Calculated properties

1. tetragonal CuZn2InSe4 (I-42m): PET-OMAD-S (machine-learned potential) E_form -0.53 eV per atom
2. In3GaP4 (P-43m): PBE lowest optical phonon frequency at Γ (imaginary shown as negative) 65.94 cm⁻¹